* hexagonal intermetallic Rh3Co2Ru7 (space group P-62m, #189): PBEsol net magnetic moment 0.08 μB per atom
* rhombohedral NiClI (space group R3m, #160), nanosheet, 2-layer stack: PBE+D3(BJ) net magnetic moment 0.65 μB per atom
* monoclinic magnesium cadmium copper oxide (MgCdCu2O4) (space group Pm, #6): PBE (remark: doubtful: the run may have ended in a false, metastable or unconverged electronic or spin state) net magnetic moment 0.00 μB per atom
* CdCl2-type NiCl2 (space group R-3m), sheet, 2 layers: rev-vdW-DF2 net magnetic moment 0.67 μB per atom
* cubic vanadium gallium sulfide (V4GaS8) (space group F-43m, #216), (001) face, film thickness 14.6 Å: PBE net magnetic moment 0.38 μB per atom
* tetragonal intermetallic NbFeZn2 (space group P4/mmm, #123): PBEsol net magnetic moment 0.63 μB per atom
* Ni: PBE net magnetic moment 0.64 μB per atom [lab value: saturation moment per atom = 0.6 μB (bulk)]
* orthorhombic magnesium cobalt fluoride (MgCoF4) (space group Cmmm, #65), (010) face, film thickness 6.6 Å: PBEsol net magnetic moment 0.50 μB per atom